We ran rev-vdW-DF2 on the surface step Ir(acac)(CO)2* → Ir(CO)2* + acac* on the iridium (111) surface predosed with 7.4 O per nm² (1.61 nm² cell, acac: acetylacetonate) (remark: the barrier may be far too high, as the path may not begin at the reactant's lowest pose; DFT didn't follow the whole path) and found that its Ir-O distance in the transition state (breaking bond) is 2.24 Å, its magnitude of the transition state's imaginary frequency (rigid slab) is 76 cm-1, its net Bader charge on the adsorbate in the transition state is -0.31 e and its zero-point correction to the forward barrier is -0.06 eV.